DFT results

compound & system & method & remark & C_Q(¹⁷O) [MHz] & electric field gradient asymmetry parameter \\
\hline
InGaZnO4 (amorphous, low density, 5.24 g/cm³) & O atom (bonded to 2 In and 1 Zn; 3.92 Å from the defect) at an O vacancy holding one H (charge +1; as H on metal; the missing O was bonded to 2 In, 1 Ga and 1 Zn; nearest metals Ga at 1.8 Å, Zn at 2.0 Å, In at 2.5 Å, In at 3.1 Å and In at 3.7 Å) & DFT-r2SCAN & such values missed their lab check; a learned potential made the glass & 5.09 & 0.65 \\